Calculated properties

zinc-blende InP, uniaxially strained by +0.75% along [110] by RPBE -> mean electron mass 0.05 m_e; vs lab value: unstrained InP (F-43m): electron mass = 0.08 m_e (300 K)